Simulation summary

- Ti2Ag, (001) film, about 12 Å thick: LDA density of states within about 0.2 eV of the Fermi level 1.593 states/eV per atom